r²SCAN+rVV10 gives the band of the torsion of OH bonded to Si (mixed with the skeletal bend at B bonded to three O; one mode per cell) at the reacting site after the step B-O-H* + Hf(NMe2)4 → B-O-Hf(NMe2)3* + HNMe2 (earlier: BCl3 binds at O-H and loses Cl as HCl, then H2O replaces the grafted group's Cl with OH, releasing HCl (twice)) on α-cristobalite SiO2(101) slab bearing 4.9 single silanols (≡Si-OH) per square nanometer of surface (1.6 nm² cell) (remark: the product may have lower forms; less sure, as it couples to atoms that were held) a proportion of the band due to the named motion of 49 %.